GGA-PBE gives monoclinic TiSiN2O in Cm an average of the 4 shortest interatomic distances from the Ti site of 1.933 Å.